First-principles data

When rhombohedral sodium calcium nitride (Na<sub>5</sub>Ca<sub>2</sub>N) (No. 166) (spin-orbit: if heavy) is calculated with DFT-r2SCAN, the phonon-limited resistivity at 300 K along the best direction is 3.48 μΩ cm, the ratio of the highest to the lowest resistivity by direction is 34.52, the phonon-limited resistivity at 77 K by Ziman's formula in r2SCAN, with any correction for spin-orbit coupling is 0.93 μΩ cm, the rise of the phonon-limited resistivity with temperature at 300 K in r2SCAN, with any correction for spin-orbit coupling is 0.358 % per K, the Drude lifetime of the electrons at 300 K in r2SCAN, with any correction for spin-orbit coupling is 45.5 fs and the plasma energy in r2SCAN, with any correction for spin-orbit coupling is 4.58 eV.
We ran Meep, on PBEsol on SrGe3Si4 (R-3m) (gap: HSE06, wavelength: 365, period: 100, width: 30, height: 150) and found that its wire-grid extinction ratio at 365 nm is 49.2 dB and its wire-grid transmittance at 365 nm is 58 %.